{"formula": "4H-SiC", "sg": "P6₃mc, #186", "case": "gallium substituting for carbon, 4H structure, defect on C_h with net charge +2 and 3 unpaired electrons, carrier scattering not included, mean over crystal directions", "xc": "HSE06 (partly with r2SCAN force constants) + T-matrix and Boltzmann transport", "remark": "the same calculation in r2SCAN missed its lab check on dopants that give free carriers; the defect's scattering is probably a little low; leaves out scattering by the defect's spin or reorientation; from a small supercell, whose images affect the defect strongly", "defect density threshold for 10% suppression of κph at T = 300 K [per cm³]": 1.4e+18, "defect density threshold for 50% suppression of κph at T = 300 K [per cm³]": 4.2e+19}
{"formula": "GaInZnO₄", "sg": "R3m, #160", "case": "niobium substituting for zinc, ordered host, defect charge +3, carrier scattering of phonons omitted, direction-averaged", "xc": "PBEsol (partly with r2SCAN force constants) + T-matrix and Boltzmann transport", "remark": "the same calculation in r2SCAN missed its lab check on dopants that give free carriers; the defect's scattering is probably a little low; the real, disordered material conducts heat much less well", "defect density threshold for 10% suppression of κph at T = 300 K [per cm³]": 2.1e+19, "defect density threshold for 50% suppression of κph at T = 300 K [per cm³]": 4.6e+20}
{"formula": "zinc-blende InP", "sg": "F-43m", "case": "I on P's site, charge +2, no free-carrier scattering", "xc": "PBEsol (partly with r2SCAN force constants) + T-matrix and Boltzmann transport", "remark": "the same calculation in r2SCAN missed its lab check on dopants that give free carriers; the defect's scattering is probably a little low", "defect density threshold for 10% suppression of κph at T = 300 K [per cm³]": 9.8e+17, "defect density threshold for 50% suppression of κph at T = 300 K [per cm³]": 2.4e+19}
{"formula": "2H-AlN", "case": "cerium substituting for aluminum, direction-averaged, defect charge +1, carrier-phonon scattering not included", "xc": "HSE06 (partly with r2SCAN force constants) + T-matrix and Boltzmann transport", "remark": "the same calculation in r2SCAN missed its lab check on dopants that give free carriers; the defect's scattering is probably a little low", "defect density threshold for 10% suppression of κph at T = 300 K [per cm³]": 1.6e+18, "defect density threshold for 50% suppression of κph at T = 300 K [per cm³]": 3.7e+19}